* monoclinic HfO2 [P21/c], interstitial Mo, net spin 2 μB at charge +2 and 1 μB at charge +1, in a metastable form at charge +1: HISS (remark: such values missed their lab check) emission FWHM at 0 K for electron capture in charge state +2 0.50 eV
* beta-silicon nitride, silicon–nitrogen divacancy, on the N site with 3 Si neighbours at a mean 1.73 Å, net spin 1 μB at charge 0 and 0 μB at charge -1, in a metastable form at charge -1: r2SCAN (remark: such values missed their lab check) emission FWHM at 0 K for electron capture in charge state 0 0.56 eV, FWHM at 0 K of the luminescence from hole capture by a centre of charge -1 0.46 eV
* diamond cubic silicon, defect pair of a substitutional indium impurity and a substitutional gold impurity, net spin 1 μB at charge -1 and 0 μB at charge -2: DD-r2SCAN (remark: such values missed their lab check) FWHM at 0 K of the luminescence from hole capture by a centre of charge -2 0.10 eV
* m-zirconium dioxide, tellurium at the oxygen position, on the O site with 4 Zr neighbours at a mean 2.21 Å, net spin 1 μB at charge +5 and 0 μB at charge +4, in a metastable form at charge +4: HISS (remark: it has rearranged away from the named sites; one charge is never the lowest (negative U); an unsure charge correction; the host also self-traps holes; such values missed their lab check) FWHM at 0 K of the luminescence from hole capture by a centre of charge +4 0.45 eV
* α-quartz silicon dioxide, gallium at the silicon position, net spin 2 μB at charge +1 and 1 μB at charge 0, in a metastable form at charge 0: DD-r2SCAN (remark: such values missed their lab check) emission FWHM at 0 K for electron capture in charge state +1 0.74 eV
* 4H-silicon carbide, sulfur at the carbon position, on the hexagonal site of C, net spin 1 μB at charge +1 and 0 μB at charge 0: HISS (remark: such values missed their lab check) FWHM at 0 K of the luminescence from hole capture by a centre of charge 0 0.53 eV
* alpha-Al2O3 [R-3c], P on O's site, net spin 0 μB at charge +5 and 1 μB at charge +4: DD-r2SCAN (remark: it has rearranged away from the named sites; an unsure charge correction; such values missed their lab check) emission FWHM at 0 K for electron capture in charge state +5 0.72 eV, FWHM at 0 K of the luminescence from hole capture by a centre of charge +4 0.76 eV
* wurtzite gallium(III) nitride [P63mc, no. 186], copper at the gallium position, net spin 3 μB at charge +1 and 2 μB at charge 0: HSE06 (remark: such values missed their lab check) emission FWHM at 0 K for electron capture in charge state +1 0.34 eV